Formula  Symmetry  Method  Remark  ΔE_f [eV/atom]
K2Cu2SSe  Amm2  MACE-MPA-0+D3(BJ) (machine-learned potential)  -  -0.70
Co1 Ir2 Ni1  C2/m  SevenNet-l3i5 (machine-learned potential)  -  0.07
La1 Lu2 Zn1  P4mm  DFT-PBEsol  -  -0.11
Sc3InYN5  R3m  DFT-r2SCAN  -  -1.65
ordered Ta0.5Nb1.5Ni  Fmm2  DFT (LDA)  doubtful: it includes the strain energy of another functional's geometry  -0.18
Cl1 Cs1 Cu1 I1  Cmcm  BEEF-vdW  -  -1.22
TiIr2Cu  I4/mmm  optB88-vdW  doubtful: it includes the strain energy of another functional's geometry  -0.51
Cr4 V1 Zr1  F-43m  DFT-HSE06  -  0.78